Task: estimate the LDA result for monoclinic In$_2$GaAlP$_3$Bi (#8).
Answer: volume 24.7 Å³ per atom

Q: What does r2SCAN give for MoRhPt (I4mm) (remark: doubtful)?
A: The resistivity from phonons at 300 K (in the basal plane) is 8.778 μΩ cm, the resistivity from phonons at 300 K (along c) is 27.28 μΩ cm, the electron-phonon coupling constant λ is 0.467 and the electrons' mean free path at 300 K is 7.503 nm.

Q: What does PBEsol give for cubic HfAuCu$_4$ (#216)?
A: The Poisson's ratio (Hill average) is 0.307, the longitudinal speed of sound in a polycrystal is 4.666 km/s, the transverse speed of sound in a polycrystal is 2.462 km/s and the elastic Debye temperature is 344.7 K.

Q: What does HSE06 give for cubic Ti$_3$TaO (#221)?
A: The density of states within about 0.2 eV of the Fermi level is 0.321 states/eV per atom, the shear modulus (Hill average) is 95.14 GPa, the Young's modulus (Hill average) is 244.6 GPa, the elastic constant C11 is 259.0 GPa, the elastic constant C12 is 155.7 GPa and the elastic constant C44 is 143.1 GPa.

Q: What does r2SCAN give for Heusler NbCo$_2$Al (ε$_{biax}$ = +1.6% in the (001) plane, all other strains zero)?
A: The lowest optical phonon at the zone centre (negative if imaginary) is 208.2 cm⁻¹.

Q: What does PBEsol give for orthorhombic ordered Ta$_{0.5}$Nb$_{0.5}$As$_{0.5}$P$_{0.5}$ (#25) ((001) in-plane biaxial strain of -1%)?
A: The lowest optical phonon at the zone centre (negative if imaginary) is 70.79 cm⁻¹.

Q: What does r2SCAN give for GaAl3N3As (P3m1) (-0.8% biaxial strain in the (0001) plane) (remark: doubtful: the k-mesh, or the interpolation on it, may be too coarse)?
A: The lattice constant c is 11.14 Å and the strain normal to the (0001) plane is 0.486 %.

Q: What does r²SCAN+D3(BJ) give for Sr3CaSiGeO8 (C2)?
A: The volume is 14.9 Å³ per atom.

Task: estimate the r2SCAN result for MoNi2 (P6/mmm).
Answer: formation energy -0.02 eV per atom

Task: estimate the r2SCAN result for Ta2Si (I4/mcm) (+2.4% uniaxial strain along [100], other dimensions held).
Answer: density of states within about 0.2 eV of the Fermi level 0.501 states/eV per atom, energy relative to the unstrained cell 9.946 meV/atom and uniaxial stress, positive in tension 8.139 GPa

Q: What does HSE06 give for tetragonal molybdic oxide (MoO$_3$) (#130)?
A: The highest zone-centre vibration of the computed cell is 1076 cm⁻¹.

Q: What does PBEsol give for tetragonal Hf$_8$Co$_2$MgAg (#139)?
A: The net magnetic moment is 0.05 μB per atom.